DFT results

r²SCAN+rVV10 run on OH-terminated α-cristobalite SiO₂(101) with 4.9 single Si-OH groups per nm², gain peak (mostly the C-C stretch of CH bonded to two C and Hf) in the infrared difference spectrum (after less before, reacting groups only, field normal to the surface, 20 cm-1 line width) of the step O-Hf(C5H5)2Cl* + H2O → O-Hf(C5H5)2(OH)* + HCl (earlier: HfCp2Cl2 binds at O-H and loses Cl as HCl), computational cell 1.6 nm² in area (remark: not checked against measurements; the product may have lower forms) finished: integrated absorption intensity A gained per cell, as for one IR line of equal height = 2.1 km/mol
r²SCAN+rVV10 run on AlN(101̄0) passivated with one OH group on every outermost Al and one H atom on every outermost N, gain peak (mostly the symmetric C-H stretch of CH3 bonded to Si) in the infrared difference spectrum (after less before, reacting groups only, field normal to the surface, 20 cm-1 line width) of the step O-H* + SiMe3(NMe2) → O-SiMe3* + HNMe2, computational cell 0.9 nm² in area (remark: not checked against measurements; the product may have lower forms) finished: integrated absorption intensity A gained per cell, as for one IR line of equal height = 1.4 km/mol